Simulation summary

monoclinic Sr2AuN in P2_1/m, (010) face, t_film = 7.8 Å; r²SCAN; ionization potential 2.89 eV
orthorhombic Ca2LaIr in Pnma, (100) face, t_film = 7.5 Å; PET-MAD-S 1.6 (machine-learned potential); surface energy 0.74 J/m2
γ-caesium lead iodide, (001) face, t_film = 8.8 Å; TASK; electron affinity 2.07 eV
BiAs3S6 in P21/m, sheet, 1 layer; r²SCAN+D3(BJ); ionization potential 5.45 eV
monoclinic RhPt2Pd8 in C2/m, (001) face, t_film = 11.8 Å; BLYP; calculated band gap 0.00 eV
rhombohedral Y3Zn2Al7 in R-3m, neutral Al_Zn, vs. pure elements, 48 atoms/cell; DFT-LDA (remark: doubtful: it includes the strain energy of another functional's geometry); formation energy 0.31 eV
tetragonal RhSn4 in I4_1/acd, (110) face, t_film = 4.4 Å; r²SCAN+D3(BJ)-ATM; work function 4.45 eV
tetragonal Li2HgSiSe4 in I-42m, (100) face, t_film = 8.6 Å; HSE12; ionization potential 5.65 eV
Al3B2P5 in Imm2; MACE-MPA-0 (machine-learned potential); shear modulus (Hill average) 44.78 GPa; Young's modulus (Hill average) 115.2 GPa; Poisson's ratio (Hill average) 0.287; Vickers hardness (empirical estimate) 6.761 GPa; longitudinal speed of sound in a polycrystal 7.687 km/s; transverse speed of sound in a polycrystal 4.202 km/s
orthorhombic LaLu2NbO7 in Cmcm; SevenNet-0 (machine-learned potential) (remark: doubtful: the cell and its end members may not have kept one structure); energy of mixing from La3NbO7 and Lu3NbO7 in the Cmcm structure -40.79 meV/atom
tetragonal BaRh4Sn6 in I-42m; PET-OMAD-S (machine-learned potential); shear modulus (Hill average) 59.33 GPa; Young's modulus (Hill average) 150.3 GPa; elastic constant C11 197.9 GPa; elastic constant C12 54.67 GPa; elastic constant C13 59.41 GPa; elastic constant C33 226.8 GPa
trigonal HfZrCSb in P-3m1, (11-20) face, t_film = 5.1 Å; HSE; density of states within about 0.2 eV of the Fermi level 0.352 states/eV per atom
Ta2Sn3SSe9 in P1, neutral Se vacancy (site 9 of 9), 30-atom cell; rVV10 (remark: doubtful: the average over energy may be far from the value at the Fermi level itself, and can even change the other way); density of states within about 0.4 eV of the Fermi level 0.179 states/eV per atom
2H-niobium disulphide, Sc_Nb, 25% Sc doping; PBEsol+DMFT; largest lasting moment of a d shell in the paramagnet 0.283 μB; largest instantaneous moment of a d shell 1.696 μB
Cr3Mn3O8 in C2/m, W substituting for Cr (site 1 of 2), 1 in 6; r²SCAN (remark: not the ground state); lattice constant a 10.33 Å; lattice constant b 6.044 Å; lattice constant c 6.072 Å; mean distance from the doped site to its 6 nearest neighbours 2.061 Å; change in volume per atom 1.450 %
cubic Mn2CoGe in F-43m; PET-OMat-S (machine-learned potential); volume 11.8 Å³/atom
SnPt2Se6, Pb_Sn in a sheet, sublattice concentration 1/4; revTPSS (remark: doubtful: it includes the strain energy of another functional's geometry); substitution energy 1.13 eV
TaO in Pm-3m, (110) surface, 6.9 Å film; HSE; work function 3.25 eV
orthorhombic AgNi2GaF8 in Cmmm, (010) face, t_film = 10.1 Å; r²SCAN+rVV10; ionization potential 6.25 eV
monoclinic lanthanum orthovanadate in P2_1/c, Hf_V, sublattice concentration 1/4; GGA-PBEsol; substitution energy 1.25 eV
MgPt2Ga in P4/mmm; r²SCAN; lattice constant a 4.060 Å; lattice constant c 3.622 Å
tetragonal Ni2ZrGe2 in P4/nmm; GGA-PBEsol; density of states within about 0.4 eV of the Fermi level 0.536 states/eV per atom
monoclinic Rh4NiZn in C2/m, (010) face, t_film = 3.9 Å; r²SCAN+rVV10; surface energy 2.77 J/m2
wurtzite magnesium selenide, P_Se, sublattice concentration 1/24; HSE (remark: doubtful: it includes the strain energy of another functional's geometry); substitution energy 3.22 eV